DFT results

| compound | symmetry | case | theory | remark | result |
|---|---|---|---|---|---|
| kesterite CZGS | - | Ir atom occupying a Zn lattice site, on 1 of 4 sublattice sites | PBEsol+SOC | doubtful: the moment doesn't fit the electron count, so bands are partly filled on this k-mesh | total magnetic moment per cell 1.406 μ_B; largest on-site spin moment 0.578 μ_B; highest atom-resolved orbital moment m<sub>L</sub> in absolute value 0.263 μ_B |
| Sr<sub>2</sub>CrTaO<sub>6</sub> | I4/m, tetragonal | Na atom occupying a Sr lattice site, on 1 of 8 sublattice sites | hybrid DFT (HSE06) | not the ground state | computed width of the largest electronic gap close to E<sub>F</sub> 3.396 eV; computed HOMO-LUMO gap 0.000 eV; total magnetic moment per cell 11 μ_B; largest on-site spin moment 2.410 μ_B |
| Ge<sub>9</sub>Si<sub>5</sub> | Cm, monoclinic | P atom occupying a Ge lattice site (site 2 of 9), on 1 of 27 sublattice sites | DFT (PBEsol) | - | substitutional energy 0.48 eV |
| Y<sub>3</sub>In<sub>3</sub>ZrTe<sub>8</sub> | R-3m, rhombohedral | neutral Te-on-Y antisite defect, 30-atom host supercell | DFT (r2SCAN) | - | computed HOMO-LUMO gap 0.000 eV |
| γ-nickel(II) orthosilicate | - | F atom occupying an O lattice site, on 1 of 16 sublattice sites | r2SCAN+rVV10 | - | total magnetic moment per cell 15 μ_B; largest on-site spin moment 1.694 μ_B |
| HfTi<sub>3</sub>C<sub>2</sub>As<sub>2</sub> | P3m1, trigonal | Sc atom occupying a Ti lattice site (site 1 of 3), on 1 of 12 sublattice sites | DFT (PBEsol) | - | electronic density of states near the Fermi level (within about 0.4 eV) 0.534 states/eV per atom |
| HfZr<sub>2</sub>Se<sub>2</sub>Te<sub>4</sub> | Cm, monoclinic | isolated sheet, 1 ML | rVV10 | - | WF 4.94 eV |
| Sb2Se2Te | R3m | Br substituting for Se (6-fold site), 1 in 14 | rMS-RPBEl | - | computed width of the largest electronic gap close to E<sub>F</sub> 0.488 eV; computed HOMO-LUMO gap 0.000 eV |